First-principles data

Q: What does DFT-r2SCAN give for trigonal ZrMoSi<sub>2</sub>C<sub>4</sub> in P3m1?
A: The E<sub>f</sub> is 0.10 eV/atom.

Task: estimate the SCAN+rVV10 result for monoclinic ZnGeO<sub>3</sub> in P2<sub>1</sub>/m (remark: doubtful: it includes the strain energy of another functional's geometry).
Answer: E<sub>f</sub> -1.76 eV/atom

Task: estimate the TPSS result for cubic Ca<sub>2</sub>ScBiO<sub>6</sub> (calcium scandium bismuth oxide) in Fm-3m.
Answer: E<sub>f</sub> -2.32 eV/atom

Task: estimate the DFT-HSE06 result for cubic Sn<sub>3</sub>HgS<sub>4</sub> (tin mercury sulfide) in P-43m.
Answer: E<sub>f</sub> -0.06 eV/atom

Task: estimate the SCAN+rVV10 result for trigonal GeSb<sub>4</sub>Se<sub>7</sub> in P-3m1.
Answer: E<sub>f</sub> -0.24 eV/atom

Q: What does DFT-r2SCAN give for tetragonal Co-Ni-Al compound Co<sub>4</sub>NiAl<sub>5</sub> in P4/mmm?
A: The E<sub>f</sub> is -0.56 eV/atom.

Task: estimate the r2SCAN+D3(BJ) result for triclinic Li<sub>4</sub>H<sub>16</sub>PN<sub>3</sub>C<sub>4</sub>O<sub>12</sub> in P1.
Answer: E<sub>f</sub> -0.78 eV/atom

Q: What does DFT-PBEsol give for tetragonal Ca<sub>2</sub>HfGeO<sub>6</sub> in I4/m?
A: The E<sub>f</sub> is -2.88 eV/atom.

Task: estimate the DFT-r2SCAN result for trigonal NbRe<sub>2</sub>S<sub>3</sub>Se<sub>3</sub> in P3m1 (remark: doubtful: it includes the strain energy of another functional's geometry).
Answer: E<sub>f</sub> -0.51 eV/atom

Task: estimate the SevenNet-l3i5+D3(BJ) (machine-learned potential) result for orthorhombic ScGeNO<sub>2</sub> in Imma.
Answer: E<sub>f</sub> -1.77 eV/atom

Task: estimate the DFT-r2SCAN result for hexagonal TiMoN<sub>2</sub> (titanium molybdenum nitride) in P6<sub>3</sub>/mmc.
Answer: E<sub>f</sub> -1.15 eV/atom

Q: What does r2SCAN+rVV10 give for tetragonal Li<sub>8</sub>Ge (lithium germanide) in I4/mmm (remark: doubtful: it includes the strain energy of another functional's geometry)?
A: The E<sub>f</sub> is -0.15 eV/atom.